Simulation summary

Calculations on TaPdCu₄ [F4̄3m, no. 216] with r²SCAN+SOC yield a density of states within about 0.4 eV of the Fermi level of 0.448 states/eV per atom. Calculations on a sulfur atom occupying an oxygen lattice site (S_{O}) (next to 4 Eu) in Eu₂Sn₂O₇ [Fd3̄m, no. 227] (1/28 substitution) with MS0 yield a density of states within about 0.4 eV of the Fermi level of 0.300 states/eV per atom, a spin polarisation near the Fermi level of 99.44 %, a net spin moment of the cell of 48 μB and a largest spin moment on one atom of 6.015 μB. Calculations on a neutral yttrium vacancy (V_{Y}) in Y₃NiIn₅ [P31m, no. 157] (27-atom supercell) with HSE06 yield a density of states within about 0.4 eV of the Fermi level of 0.356 states/eV per atom. Calculations on CaLaRh2Sn4 [P-1] with HSE06 yield a density of states within about 0.4 eV of the Fermi level of 0.312 states/eV per atom and an energy of mixing from CaRhSn2 and LaRhSn2 in the Cmcm structure of 0.897 meV/atom. Calculations on Zr₄Nb₄Ni [I4/mmm, no. 139] with PBEsol yield a density of states within about 0.4 eV of the Fermi level of 1.250 states/eV per atom. Calculations on a molybdenum atom occupying a tantalum lattice site (Mo_{Ta}) (site 4 of 5) in Ta₅NbC₃ [P3m1, no. 156] (1/20 substitution) with HSE06 yield a density of states within about 0.4 eV of the Fermi level of 0.233 states/eV per atom. Calculations on a neutral native gallium interstitial (Gaᵢ) in InGaNAs [Pmm2, no. 25] (32-atom supercell) with HSE06 yield a density of states within about 0.4 eV of the Fermi level of 0.122 states/eV per atom. With PBEsol, we obtain for an aluminum atom occupying an indium lattice site (Al_{In}) in Mg₂NbRh₄In [P4/mmm, no. 123] (1/4 substitution) a density of states within about 0.4 eV of the Fermi level of 0.334 states/eV per atom. Calculations on Ca₂Mg₃Ir [P6₃/mmc, no. 194] with HSE06 yield a density of states within about 0.4 eV of the Fermi level of 0.492 states/eV per atom. Calculations on Rh4PdAl5 [P4/mmm] with rVV10 yield a density of states within about 0.4 eV of the Fermi level of 0.312 states/eV per atom. With optB88-vdW, we obtain for a neutral Sr-on-Sn antisite in Sr2Zn6Sn3 [P31m] (33-atom cell) a density of states within about 0.4 eV of the Fermi level of 0.292 states/eV per atom. Calculations on Ni substituting for Pd in HfPdCuIn [F-43m] (1 in 8) with HISS yield a density of states within about 0.4 eV of the Fermi level of 0.273 states/eV per atom. With PBEsol, we obtain for a neutral palladium vacancy (V_{Pd}) (site 2 of 5) in MgMnPd₁₄ [P4/mmm, no. 123] (32-atom supercell) a density of states within about 0.4 eV of the Fermi level of 1.185 states/eV per atom, a spin polarisation near the Fermi level of 2.65 %, a net spin moment of the cell of 10.75 μB and a largest spin moment on one atom of 3.917 μB. Calculations on Hf₂Fe₇ [C2/m, no. 12] with r²SCAN yield a density of states within about 0.4 eV of the Fermi level of 0.584 states/eV per atom, a spin polarisation near the Fermi level of -23.35 % and a largest spin moment on one atom of 2.722 μB. With v2-sregTM, we obtain for CrV₂WN₄ [P6̄m2, no. 187] a density of states within about 0.4 eV of the Fermi level of 0.533 states/eV per atom. With r²SCAN+rVV10+SOC, we obtain for a neutral gallium vacancy (V_{Ga}) (4-fold site) in La₂Rh₄ZnGa₃ [P4̄m2, no. 115] (30-atom supercell) (remark: doubtful: the cell's symmetry or starting geometry may have kept it from a lower structure) a density of states within about 0.4 eV of the Fermi level of 0.461 states/eV per atom. Calculations on neutral antisite copper on the zinc sublattice (Cu_{Zn}) (site 3 of 4) in Ru₂CuZn₉ [P4/mmm, no. 123] (48-atom supercell) with r²SCAN yield a density of states within about 0.4 eV of the Fermi level of 0.386 states/eV per atom. Calculations on a molybdenum atom occupying a titanium lattice site (Mo_{Ti}) in ordered Hf₀.₂₅Zr₀.₂₅Ti₀.₅N [P4/mmm, no. 123] (1/8 substitution) with r²SCAN yield a density of states within about 0.4 eV of the Fermi level of 0.446 states/eV per atom. With PBEsol, we obtain for Ba₂MgPtO₆ [Fm3̄m, no. 225] a density of states within about 0.4 eV of the Fermi level of 0.630 states/eV per atom. Calculations on a neutral V-on-Ga antisite in VRu2Ga [Fm-3m] (32-atom cell) with HSEsol yield a density of states within about 0.4 eV of the Fermi level of 0.509 states/eV per atom. Calculations on BaRuRhP₂ [I4̄m2, no. 119] with HSE06 yield a density of states within about 0.4 eV of the Fermi level of 0.292 states/eV per atom. With PBEsol, we obtain for a neutral N interstitial in Ba2S [P4/nmm] (24-atom cell) a density of states within about 0.4 eV of the Fermi level of 0.757 states/eV per atom. With HSE06, we obtain for a neutral titanium vacancy (V_{Ti}) in ordered Zr₀.₅Ti₀.₅NbN₂ [P3m1, no. 156] (32-atom supercell) a density of states within about 0.4 eV of the Fermi level of 0.250 states/eV per atom. With r²SCAN, we obtain for an iron atom occupying a nickel lattice site (Fe_{Ni}) in CoNi₂Al₄ [R3̄m, no. 166] (1/8 substitution) a density of states within about 0.4 eV of the Fermi level of 0.355 states/eV per atom. Calculations on a neutral native gold interstitial (Auᵢ) in Y₃Pt₂Au₃ [P31m, no. 157] (24-atom supercell) with rVV10 yield a density of states within about 0.4 eV of the Fermi level of 0.538 states/eV per atom. With PBEsol, we obtain for Mg substituting for Ag in HfPd6Ag [P4/mmm] (1 in 4) a density of states within about 0.4 eV of the Fermi level of 0.781 states/eV per atom. With HSE06, we obtain for neutral antisite palladium on the aluminum sublattice (Pd_{Al}) in Pd₉Al₂Bi [P4/mmm, no. 123] (48-atom supercell) a density of states within about 0.4 eV of the Fermi level of 0.419 states/eV per atom. With LDA, we obtain for Au₅ZnSb [P4/mmm, no. 123] a density of states within about 0.4 eV of the Fermi level of 0.384 states/eV per atom. With SG4, we obtain for an indium atom occupying a niobium lattice site (In_{Nb}) (site 1 of 2) in monoclinic Nb₆C₅ (1/18 substitution) a density of states within about 0.4 eV of the Fermi level of 0.331 states/eV per atom. Calculations on Pt₃Cu₄ [R3, no. 146] with LDA yield a density of states within about 0.4 eV of the Fermi level of 0.705 states/eV per atom. With r²SCAN, we obtain for a selenium atom occupying a copper lattice site (Se_{Cu}) in CuAl₂O₄ [I4₁/amd, no. 141] (1/4 substitution) a density of states within about 0.4 eV of the Fermi level of 0.272 states/eV per atom, a spin polarisation near the Fermi level of -79.13 %, a net spin moment of the cell of 1 μB and a largest spin moment on one atom of 0.312 μB. With r²SCAN, we obtain for a neutral La vacancy (14-fold site) in Mg3La4Ag [P4/mmm] (32-atom cell) a density of states within about 0.4 eV of the Fermi level of 0.989 states/eV per atom.